When TiFeP (titanium iron phosphide) (space group Pnma) is calculated with r2SCAN, the B0 is 168 GPa.

We ran r2SCAN+rVV10 on CaLu2Te4 (calcium lutetium telluride) (space group P2/m) and found that its B0 is 38 GPa.

When intermetallic La3Mg4Sn4 (space group Immm) (no spin) is calculated with r2SCAN, the B0 is 51 GPa.

We ran r2SCAN on Mn2Pd3 (space group Cmcm) and found that its B0 is 148 GPa.

We ran r2SCAN on FeCoAs4 (iron cobalt arsenide) (space group P2/m) and found that its B0 is 135 GPa.

When PbSb2O6-type calcium metaantimonate (space group P-31m) is calculated with r2SCAN, the B0 is 110 GPa.

We ran r2SCAN+U on Ba2MnO4 (barium manganese oxide) (space group I4/mmm) and found that its B0 is 109 GPa.

When AlSiP3 (space group Pnma) is calculated with r2SCAN, the B0 is 92 GPa.

We ran r2SCAN on Ag2CdSiS4 (space group Pc) and found that its B0 is 60 GPa.

When Sc2GeSe (space group R-3m) is calculated with r2SCAN, the B0 is 80 GPa.

When CsCl-type LaMg is calculated with r2SCAN, the B0 is 34 GPa.

When intermetallic ZrRhGa5 (space group P4/mmm) is calculated with r2SCAN, the B0 is 119 GPa.

We ran r2SCAN+rVV10 on AgAlSeS (space group Pmm2) and found that its B0 is 68 GPa.

When ikunolite (Bi4S3) (space group R-3m) is calculated with r2SCAN+D4, the B0 is 32 GPa.

We ran r2SCAN+rVV10 on Zn4MnTe4Se (space group I-4) and found that its B0 is 53 GPa.

We ran r2SCAN on Sr2NBr (strontium nitride bromide) (space group R-3m) and found that its B0 is 50 GPa.

When η2-CuAl (space group C2/m) is calculated with r2SCAN, the B0 is 127 GPa.

When Ca2Cu6P5 (calcium copper phosphide) (space group I4/mmm) is calculated with r2SCAN, the B0 is 106 GPa.

When Cr2Ir2C (chromium iridium carbide) (space group R-3m) is calculated with r2SCAN, the B0 is 291 GPa.

We ran r2SCAN on L10 MnPd (space group P4/mmm) and found that its B0 is 143 GPa.

We ran r2SCAN on orthorhombic perovskite lanthanum indium oxide and found that its B0 is 159 GPa.

We ran r2SCAN on Na2Ti3O7 (disodium trititanate) (space group P2_1/m) and found that its B0 is 105 GPa.

We ran r2SCAN+rVV10 on ordered Mg0.5Hg0.5SnP2 (space group I-4) and found that its B0 is 67 GPa.

We ran r2SCAN on ThCu2Sn (space group P63/mmc) and found that its B0 is 105 GPa.